Simulation summary

With r2SCAN, we obtain for monoclinic MnInSn2S5 [P21] an avg. spin mag. moment per Mn (own + induced) of 3.85 μB. Calculations on hexagonal HfCo6Si4 [P-6m2] with r2SCAN yield a Drude plasma energy ħΩ_p of 1.87 eV, a root mean square (RMS) electron velocity on the Fermi surface of 2.05 ×10⁵ m/s, a product of resistivity and mean free path of 31.0 ×10⁻¹⁶ Ω m², a lowest plasma frequency ωp of 1.82 eV, a maximum plasma frequency of 1.90 eV and a best-axis ρλ of 29.2 ×10⁻¹⁶ Ω m². With r2SCAN, we obtain for monoclinic Sc2Ni2Zn3 [C2/m] a L* of 80, a redness (a*) of 2, a CIELAB yellow-blue coordinate b* of 5 and a colour coordinate C* (CIELAB) of 5. With r2SCAN, we obtain for orthorhombic Ag5PTe2S4 [Amm2] an optical absorption per unit volume of a small spherical particle in water between 400 and 700 nm of 10 μm²/μm³ and an optical absorption per unit volume of a small spherical particle in water between 700 and 1350 nm of 3.6 μm²/μm³. Calculations on monoclinic Tl3Cr2PuSe6 [C2/m] with r²SCAN+rVV10 yield a theoretical band gap with SOC of 0.00 eV. Calculations on trigonal LiURuO6 [P-31c] with r2SCAN yield a modulus of the Ru atomic spin moment with SO coupling of 1.48 μB. Calculations on CaBiCoO5 [P21/c] with r²SCAN+U yield a largest sphere-integrated spin magnetic moment of 2.86 μB, a splitting between spin-up and spin-down bands averaged over the top 1 eV of filled states of 0.016 eV, a mean spin-splitting energy over the first 1 eV of the unoccupied bands of 0.021 eV and an energy of the lowest competing magnetic order relative to the lowest altermagnetic order of 0.4 meV per magnetic atom. With r2SCAN, we obtain for SrPd4Ge [C2/m] a principal EFG component Vzz at the Sr site of -3.08 ×10²¹ V/m², a quadrupole asymmetry parameter for strontium of 0.01, a magnitude of e²qQ/h at the Sr site of 22.7 MHz, a highest nuclear quadrupole resonance frequency of strontium of 3.78 MHz, a principal EFG component Vzz at the Ge site of -4.79 ×10²¹ V/m² and a quadrupole asymmetry parameter for germanium of 0.53. Calculations on MgRuGa2 [P21/c] with r2SCAN yield an atomic volume of 16.5 A^3/atom. With r2SCAN, we obtain for monoclinic KTlGe2O6 [C2/c] a formation enthalpy of -1.62 eV/atom. With HSE06, we obtain for K2FeNp3O12 [C2/m] a theoretical bandgap energy of 2.73 eV. Calculations on tetragonal Ca4Al6WO16 [I-4] with HSE06 yield a theoretical bandgap energy of 5.70 eV.